First-principles data

## ordered Ge₀.₁₂₅Si₀.₈₇₅(110) slab (P4̄3m), terminated by 4 Si over GeSi₃, from the bulk band edges
DFT (r2SCAN) results
electron affinity χ: 4.65 eV

## Ti₂Sc₂Co₄Ge₇ (I4/mmm), randomly substituted solid solution
DFT (r2SCAN) results
volume: 14.3 Å³/atom